Compound; Symmetry; Functional; μ_e (AMSET, 900 K) [cm² V⁻¹ s⁻¹]; AMSET-calculated power factor (PF) at 900 K, maximised over electron concentration [μW/(cm K²)]; AMSET-predicted Seebeck coefficient α at 900 K for 10¹⁹ cm⁻³ electron doping [uV/K]; Maximum n-type thermoelectric figure of merit at 900 K for an assumed κ_L; Electron drift mobility along the second-best axis at T = 900 K from AMSET [cm² V⁻¹ s⁻¹]; Polar optical phonon scattering rate of electrons in the pure crystal at 900 K [per ps]
Bi2MgTe4; R-3m; AMSET without the carriers' screening of phonons (r2SCAN's bands fitted to HSE06's, with spin-orbit coupling); 32; 12.0; -166; 0.44; 45; 162.1